K [Im-3m], (111) surface, 12.1 Å film / MACE-MPA-0 (machine-learned potential) / surface energy γ 0.08 J/m² [expt.: K (bcc, Im-3m): mean surface energy 0.149 J/m²]
lutetium trifluoride(11-20) surface [P-3m1, No. 164], 3.9 Å thick film / PET-MAD-S 1.6 (machine-learned potential) / surface energy γ 0.29 J/m²
MgHgZn2O4(11-20) surface [P3m1, No. 156], 8.4 Å thick film / WC (remark: doubtful: it includes the strain energy of another functional's geometry) / surface energy γ 0.99 J/m²
ZnTlGaO4(11-20) surface [R3m, No. 160], 8.5 Å thick film / PBE+D3(BJ) (remark: doubtful: it includes the strain energy of another functional's geometry) / surface energy γ 1.04 J/m²
BaTl2(10-10) surface [P63/mmc, No. 194], 9.1 Å thick film / vdW-DF-C09 / surface energy γ 0.96 J/m²
Sr2CuO2Br2(100) surface [I4/mmm, No. 139], 4.0 Å thick film / PBE / surface energy γ 0.59 J/m²
Ti2SiGe [C2/m], (100) surface, 4.3 Å film / PET-MAD-S 1.6 (machine-learned potential) / surface energy γ 1.07 J/m²
CoNiCu(010) surface [Imm2, No. 44], 7.2 Å thick film / EAM (force field) / surface energy γ 1.82 J/m²
BeZnO2 [I-42d], (110) surface, 9.1 Å film / SevenNet-0 (machine-learned potential) / surface energy γ 1.03 J/m²
CV2(10-10) surface [P-3m1, No. 164], 5.0 Å thick film / PBE (remark: doubtful: it includes the strain energy of another functional's geometry) / surface energy γ 3.42 J/m²
dinickel boride(101) surface [I4/mcm, No. 140], 6.4 Å thick film / SevenNet-0 (machine-learned potential) / surface energy γ 1.94 J/m²
Ti2Ga(10-10) surface [P63/mmc, No. 194], 15.5 Å thick film / vdW-DF-C09 (remark: doubtful: it includes the strain energy of another functional's geometry) / surface energy γ 2.55 J/m²
W2MoSi6(100) surface [C2/m, No. 12], 7.8 Å thick film / PET-OMat-S (machine-learned potential) / surface energy γ 2.21 J/m²
In2CS(11-20) surface [P3m1, No. 156], 7.6 Å thick film / PBEsol / surface energy γ 0.83 J/m²
HfTa2Ge2Si4(001) surface [C222, No. 21], 6.7 Å thick film / WC (remark: doubtful: it includes the strain energy of another functional's geometry) / surface energy γ 2.67 J/m²
distrontium copper trioxide(001) surface [Immm, No. 71], 19.0 Å thick film / PBE (remark: doubtful) / surface energy γ 0.61 J/m²
hafnium dioxide(100) surface [P42/nmc, No. 137], 5.3 Å thick film / PBE (remark: doubtful: it includes the strain energy of another functional's geometry) / surface energy γ 1.69 J/m²
HfTiGe2Si2(110) surface [F222, No. 22], 8.6 Å thick film / LDA (remark: doubtful: it includes the strain energy of another functional's geometry) / surface energy γ 2.16 J/m²
B2 PtAl(110) surface, 10.9 Å thick film / MEAM (force field) / surface energy γ 1.85 J/m²
orthorhombic tridymite (SiO2) [C2221], (110) surface, 13.2 Å film / PBE / surface energy γ 1.72 J/m² [expt.: SiO2 (amorphous): mean surface energy 0.259 J/m² (296 K, surface in air, HF solution calorimetry)]
LuScP2 [P4/mmm], (110) surface, 10.9 Å film / PBE / surface energy γ 0.75 J/m²
CoNiIn2 [P4/mmm], (110) surface, 6.6 Å film / PBEsol / surface energy γ 1.22 J/m²
HfTaSi(110) surface [Fmmm, No. 69], 8.9 Å thick film / PBE / surface energy γ 2.38 J/m²
sinoite (disilicon dinitride oxide), (110) facet, 4.7 Å thick film / MACE-MPA-0 (machine-learned potential) / surface energy γ 1.73 J/m²
fluorite CdF2 [Fm-3m], (111) surface, 19.0 Å film / r2SCAN / surface energy γ 0.48 J/m²
BaCdPF(100) surface [P4/nmm, No. 129], 6.6 Å thick film / PBE+D3(BJ) (remark: doubtful: it includes the strain energy of another functional's geometry) / surface energy γ 0.89 J/m²
PbCdTe2 [R-3m], (11-20) surface, 4.5 Å film / PBE / surface energy γ 0.10 J/m²
cubic aluminium arsenide(110) surface, 18.2 Å thick film / PBE+D3 (remark: doubtful: it includes the strain energy of another functional's geometry) / surface energy γ 0.90 J/m²
InTl2GaSe4(110) surface [P2/m, No. 10], 13.6 Å thick film / MACE-MPA-0 (machine-learned potential) / surface energy γ -0.13 J/m²
Si5C2Ge3 [I-4m2], (100) surface, 3.6 Å film / PBE / surface energy γ 0.68 J/m²
SrAl2Si2(11-20) surface [P-3m1, No. 164], 8.4 Å thick film / PBEsol / surface energy γ 0.88 J/m²
SiGe2N4(010) surface [P21/m, No. 11], 6.0 Å thick film / PET-OMat-S+D3(BJ) (machine-learned potential) / surface energy γ 2.41 J/m²